We ran PBE+D3(BJ) on the (100) surface plane of silver indium selenide (space group P4/nmm, No. 129) (5.9 Å slab) (remark: doubtful: it includes the strain energy of another functional's geometry) and found that its specific surface energy is 0.73 J m⁻².
We ran GGA-PBE on a (10-10)-oriented film of tantalum hemicarbide (~8 Å thick, outermost Ta replaced by W) and found that its work function is 4.05 eV.
We ran PBE0@PBE on the (100) surface plane of BaClBr (space group P4/nmm, No. 129) (12.3 Å slab) and found that its conduction band minimum below the vacuum level is 1.84 eV.
When a neutral K-site vacancy in α-potassium bifluoride (space group I4/mcm, No. 140) (cell size N_atoms = 32) is calculated with MS2, the total spin moment ms of the cell is 1 μB and the highest spin magnetic moment among all atomic sites is 0.066 μB.
We ran RPBE on ThSi2-type barium digermanide and found that its density of states within about 0.4 eV of the Fermi energy is 0.376 states/eV per atom.
When the (11-20) surface plane of ordered In0.5Ga0.5N (space group R3m, No. 160) (10.1 Å slab) is calculated with GGA-PBE, the conduction band minimum below the vacuum level is 4.40 eV.
Measurements on bulk CoFe (phase not stated) find a band gap of 0 eV (metallic, no gap). We ran GGA-PBE on the (11-20) surface plane of CoFe (space group R-3m, No. 166) (8.7 Å slab) and found that its theoretical VBM–CBM gap is 0.00 eV.
When ZrTaWMoAl12 (space group Pmm2, No. 25) is calculated with LAK, the density of states within about 0.4 eV of the Fermi energy is 0.240 states/eV per atom.